{"compound": "SiO₂(101) (α-cristobalite, single SiOH: 4.9 nm⁻²)", "system": "O atom (in C4H10AlO3; bonded to 2 O) of the adsorbed product of the step O-AlEt2* + O3 → O-AlEt(OOOEt)* (earlier: AlEt3 monomer binds at O-H and loses Et as C2H6), θ = 0.61 nm⁻²", "method": "r2SCAN ΔSCF on r2SCAN+rVV10 geometries", "remark": "its lab check passed, but had no case like this; the product may have lower forms", "initial-state term of ΔE_B(O 1s) relative to the substrate line [eV]": 2.41}